Calculated properties

5-layer stack of WS2 in AbA BcB CbC BcB AbA stacking, registry given bottom first, anions in caps | LDA (remark: not checked against measurements) | mean electrostatic potential at layer 2's atoms minus layer 1's (from the bottom) -66.2 mV | mean electrostatic potential at layer 3's atoms minus layer 2's (from the bottom) -1.0 mV | mean electrostatic potential at layer 4's atoms minus layer 3's (from the bottom) 1.0 mV | mean electrostatic potential at layer 5's atoms minus layer 4's (from the bottom) 66.2 mV
a 4-layer stack of WSe2 in AbA BcB AbA BaB stacking, sites lettered from the bottom, anions in capitals | HSE06 on r2SCAN+rVV10 geometries (remark: not checked against measurements) | mean electrostatic potential at layer 2's atoms minus layer 1's (from the bottom) -36.1 mV | mean electrostatic potential at layer 3's atoms minus layer 2's (from the bottom) 44.1 mV | mean electrostatic potential at layer 4's atoms minus layer 3's (from the bottom) -7.1 mV
a 5-layer stack of BN in Ab Bc Ca Ab Bc stacking, sites lettered from the bottom, anions in capitals | rev-vdW-DF2 with spin-orbit coupling (remark: not checked against measurements) | mean electrostatic potential at layer 2's atoms minus layer 1's (from the bottom) 163.0 mV | mean electrostatic potential at layer 3's atoms minus layer 2's (from the bottom) 143.0 mV | mean electrostatic potential at layer 4's atoms minus layer 3's (from the bottom) 140.2 mV | mean electrostatic potential at layer 5's atoms minus layer 4's (from the bottom) 108.0 mV
a 5-layer stack of H-MoTe2 in AbA BcB AbA BcB AbA stacking, sites lettered from the bottom, anions in capitals | LDA (remark: not checked against measurements) | mean electrostatic potential at layer 2's atoms minus layer 1's (from the bottom) -48.8 mV | mean electrostatic potential at layer 3's atoms minus layer 2's (from the bottom) 58.5 mV | mean electrostatic potential at layer 4's atoms minus layer 3's (from the bottom) -58.5 mV | mean electrostatic potential at layer 5's atoms minus layer 4's (from the bottom) 48.8 mV
AbA-BcB-CbC-AcA-stacked 4-layer MoS2, registry given bottom first, anions in caps | r2SCAN+rVV10 (remark: not checked against measurements) | mean electrostatic potential at layer 2's atoms minus layer 1's (from the bottom) -47.4 mV | electron transfer upward from layer 1 to layer 2 1.69 ×10¹² cm⁻² | mean electrostatic potential at layer 3's atoms minus layer 2's (from the bottom) 0.0 mV | electron transfer upward from layer 2 to layer 3 0.00 ×10¹² cm⁻² | mean electrostatic potential at layer 4's atoms minus layer 3's (from the bottom) 47.4 mV | electron transfer upward from layer 3 to layer 4 -1.69 ×10¹² cm⁻²
4-layer stack of InSe in AbbA BccB CbbC AccA stacking, registry given bottom first, anions in caps | r2SCAN+rVV10 (remark: not checked against measurements) | mean electrostatic potential at layer 2's atoms minus layer 1's (from the bottom) 11.5 mV | electron transfer upward from layer 1 to layer 2 0.22 ×10¹² cm⁻² | mean electrostatic potential at layer 3's atoms minus layer 2's (from the bottom) 0.0 mV | electron transfer upward from layer 2 to layer 3 0.00 ×10¹² cm⁻² | mean electrostatic potential at layer 4's atoms minus layer 3's (from the bottom) -11.5 mV | electron transfer upward from layer 3 to layer 4 -0.22 ×10¹² cm⁻²
AbA/BcB/CaC/AbA/BcB/CaC/AbA-stacked 7-layer MoSe2, registry given bottom first, anions in caps | HSE06 on r2SCAN+rVV10 geometries (remark: not checked against measurements) | mean electrostatic potential at layer 2's atoms minus layer 1's (from the bottom) -38.5 mV | mean electrostatic potential at layer 3's atoms minus layer 2's (from the bottom) -47.9 mV | mean electrostatic potential at layer 4's atoms minus layer 3's (from the bottom) -48.6 mV | mean electrostatic potential at layer 5's atoms minus layer 4's (from the bottom) -48.7 mV | mean electrostatic potential at layer 6's atoms minus layer 5's (from the bottom) -48.6 mV | mean electrostatic potential at layer 7's atoms minus layer 6's (from the bottom) -54.4 mV